Simulation summary

Crystal & Symmetry & System & Theory & Remark & Result \\
\hline
[PdCl3(OH)]²⁻ anion in water & - & square planar, spin multiplicity 1 & ωB97M-V/SMD//B3LYP-D4 with no outer waters & - & Pd–Cl Wiberg bond index 0.40; palladium–hydroxo Wiberg bond order (WBO) 0.43 \\
amorphous oxide with a metal composition of In:Ga:Zn = 2:1:1 & - & Zn atom (bonded to 4 O at 1.92 to 2.10 Å), defect-free, melt-quenched sample 1 & LAK on r2SCAN geometries & such values missed their lab check; a learned potential made the glass & electric quadrupole interaction constant C_Q(⁶⁷Zn) -24.1 MHz \\
the gas-phase dissociative ionization e⁻ + PH2(SH) → PH2 + SH⁺ + 2 e⁻ & - & - & ωB97M-V//ωB97X-D3(BJ) & not checked against measurements & Eth (thermochemical, 0 K) 13.23 eV \\
dissociation step WO((CH3)3CN)(ad) → WO(ad) + (CH3)3CN(ad) on the W(110) slab & - & - & rev-vdW-DF2 & this method missed its lab check; an earlier saddle may be higher & ETS − EIS, with the adsorbed reactant as initial state 0.90 eV \\
the gas-phase ion-pair formation e⁻ + Ru(CO)3(thf) → Ru(CO)2(thf)⁻ + CO⁺ + e⁻ & - & thf: tetrahydrofuran & B2GP-PLYP-D3(BJ)//ωB97X-D3(BJ) & not checked against measurements & Eth (thermochemical, 0 K) 14.91 eV \\
amorphous oxide with a metal composition of In:Ga:Zn = 3:2:1 & - & O atom (neighbours Ga at 1.82 Å (which has 4 O), In at 2.08 Å (6 O), In at 2.14 Å (6 O)), defect-free, melt-quenched sample 1 & r2SCAN ΔSCF & not checked against measurements; a learned potential made the glass & ΔBE(O 1s) relative to the O mean in the defect-free film -0.14 eV \\
β-Si3N4(0001) surface with 6.0 NH2 and 6.0 NH groups per nm² & - & C atom (bonded to 3 H and Al; one of 2 alike) of intact adsorbed AlMe2(OiPr), adsorbate coverage of 0.67 per nm² & HSE06 ΔSCF on r2SCAN+rVV10 geometries & not checked against measurements & ΔBE(C 1s) vs. C bonded to 3 H and Al in AlMe2(OiPr)(g) -2.43 eV \\
sapphire (Al2O3) & - & diffusion of interstitial Ru, path: the lowest for long-range travel along one line, charge +2 & r2SCAN meta-GGA & not checked against measurements & lowest principal value of the elastic dipole difference, saddle point minus orientation-averaged ground state (positive = expansive) 3.2 eV; middle eigenvalue of ΔP = P_saddle − ⟨P_ground state⟩, with ⟨ ⟩ the average over orientations (positive for lattice expansion) 11.6 eV; largest eigenvalue of ΔPij = Pij(saddle) − ⟨Pij(ground state)⟩ averaged over orientations (positive for lattice expansion) 14.4 eV \\
P4mm PbTiO3(001) slab between two SrO-terminated SrRuO3(001) electrodes held at the same potential & - & 17 cation planes thick, ending in TiO2, cubic perovskite SrRuO3 strained to fit the film, abrupt single-domain model, with Sn in place of all the outermost cations at its top interface, polarized away from the top interface & HSE06 band edges on the r2SCAN+rVV10 line-up & this method missed its lab check; sensitive to spin; carriers spilled into the film in r2SCAN+rVV10, so barriers and fields reflect a pinned band edge, not the interface & electron Schottky barrier height with polarization pointing away from the interface 1.74 eV; electron Schottky barrier height with polarization pointing toward the interface 0.24 eV; p-type Schottky barrier with polarisation pointing away from the interface 1.11 eV; Φp (P pointing toward the interface) 2.61 eV \\
the gas-phase reaction Te(NEt2)2 + H2O → Te(NEt2)(OH) + HNEt2 & - & - & r2SCAN-D4//PBE0-D3(BJ) & not checked against measurements; the barrier from the reactants' complex may be much higher & single-step enthalpy barrier at 298 K from separated reactants 13.6 kJ/mol \\
monoclinic Ga2O3 & - & Hf incorporated on the Ga sublattice, q = +1 defects on Ga(oct) sites at 1E20/cm³, excl. free-carrier scattering & PBEsol (partly with r2SCAN force constants) + T-matrix and Boltzmann transport & the same calculation in r2SCAN missed its lab check on dopants that give free carriers & average mass-only phonon-defect scattering rate at 1.5 THz 1.9 ns⁻¹; average mass-only phonon-defect scattering rate at 2 THz 11 ns⁻¹; average mass-only phonon-defect scattering rate at 3 THz 71 ns⁻¹; average mass-only phonon-defect scattering rate at 4 THz 48 ns⁻¹; average mass-only phonon-defect scattering rate at 6 THz 21 ns⁻¹ \\
amorphous Ga-Zn oxide (Ga:Zn = 1:5) & - & O atom (bonded to 1 Ga and 3 Zn at 1.83 to 2.10 Å), defect-free, quenched sample 2 & r2SCAN meta-GGA & such values missed their lab check; a learned potential made the glass & ¹⁷O C_Q -2.47 MHz; ηQ 0.54 \\
ZrO2 in the polar orthorhombic Pca2_1 phase & - & film constrained in plane to the (111) net of the polar phase, biaxially strained by -3%, in its own energetically favored orientation & DFT-LDA & not checked against measurements & shortest pseudocubic lattice parameter 4.971 angstrom; intermediate pseudo-cubic cell parameter 4.979 angstrom; maximum pseudocubic lattice parameter 5.145 angstrom \\
amorphous oxide with a metal composition of In:Ga:Zn = 4:2:3 & - & O atom (bonded to 2 In and 1 Ga; 2.54 Å from the defect) at an O vacancy holding one H (charge -1; as H on metal; the missing O was bonded to 1 In, 1 Ga and 1 Zn; nearest metals Ga at 1.4 Å, In at 1.8 Å, Zn at 2.2 Å, In at 3.2 Å and Zn at 3.3 Å) & HSE06 on r2SCAN geometries & such values missed their lab check; a learned potential made the glass; it may ionize in a larger cell; metals trap two of the electrons, and in HSE06 such forms are almost never as stable as charge +1 & ¹⁷O C_Q 6.13 MHz \\
Co-Al compound CoAl & No. 221 & freestanding [110]-oriented nanowire, 0.66 nm in diameter,, wire stoichiometry Al6Co6, 12 atoms in the 1D unit cell, temperature 300 K, axial current flow & RPBE on rescaled PBEsol geometries & not checked against measurements & ballistic quantum conductance at ΔEF = -0.2 eV 4.51 G₀; ballistic quantum conductance at ΔEF = -0.1 eV 3.46 G₀; ballistic quantum conductance at ΔEF = +0.1 eV 3.21 G₀; ballistic quantum conductance at ΔEF = +0.2 eV 2.90 G₀ \\
clean Cu(111) & - & reaction [C2H5O]* + Hf(MeCp)2Me(OMe) → Me* + [C2H5O]Hf(MeCp)2(OMe) (Hf(MeCp)2Me(OMe) = methoxo(methyl)bis(methylcyclopentadienyl)hafnium) at a full inhibitor layer of ethanol (bound by EtOH → C2H5O* + ½ H2; 4.7 per nm²), 1.48 nm² surface unit cell & rev-vdW-DF2//r2SCAN+rVV10 & not checked against measurements & E(adsorbed products) − E(separated reactants) -1.02 eV \\